First-principles data

According to r2SCAN meta-GGA, MgO₂ in Pa-3, No. 205 ((001)-plane biaxial strain: -3%) has an E(ε) − E(0) of 18.33 meV/atom and a direction-averaged in-plane stress σ_ip (positive for tension) of -10.51 GPa. According to DFT (PBEsol), LaScTa₂O₈ in C2, No. 5 ((100)-plane biaxial strain: -1%) has an E(ε) − E(0) of 2.361 meV/atom and a direction-averaged in-plane stress σ_ip (positive for tension) of -3.148 GPa. At the r²SCAN+D3(BJ) level, GaS in R-3m, No. 166 (-0.5% [0001] uniaxial strain) shows an E(ε) − E(0) of 0.150 meV/atom and a σ_uniaxial (tensile > 0) of -0.252 GPa. At the r2SCAN meta-GGA level, AuAlS₂ in R-3m, No. 166 ((0001)-plane biaxial strain: -1%) shows an E(ε) − E(0) of 1.930 meV/atom and a direction-averaged in-plane stress σ_ip (positive for tension) of -1.548 GPa. According to N12, rocksalt SnTe (+2% equibiaxial strain in (111), other strain components zero) has an E(ε) − E(0) of 6.574 meV/atom and a direction-averaged in-plane stress σ_ip (positive for tension) of 1.713 GPa. At the PET-OMat-S (machine-learned potential) level, Co2PtPdSi2 in P4mm (+0.75% uniaxial strain along [110]) shows an E(ε) − E(0) of 0.429 meV/atom and a σ_uniaxial (tensile > 0) of 1.456 GPa. According to r²SCAN+D3(BJ), W2SnS3Se3 in Cm (+0.8% biaxial strain in the (001) plane) has an E(ε) − E(0) of 1.557 meV/atom and a direction-averaged in-plane stress σ_ip (positive for tension) of 1.462 GPa. According to WC, BeZnS₂ in P3m1, No. 156 (-2% [1-100] uniaxial strain) has an E(ε) − E(0) of 2.604 meV/atom and a σ_uniaxial (tensile > 0) of -2.322 GPa.